DFT results

At the DFT-PBEsol level, HfMo$_3$Se$_2$Te$_6$ [P3m1, no. 156] shows a calculated bandgap energy of 0.00 eV.
According to PET-OMat-S (machine-learned potential), CoCu$_3$Ni$_4$ [P4/mmm, no. 123] has a formation energy of 0.02 eV/atom.